Calculations on monoclinic ordered Sn0.125Si0.875 (#8) with GFN1-xTB (tight binding) yield a lowest Γ-point phonon frequency excluding acoustic modes (imaginary reported as negative) of 57.45 cm-1.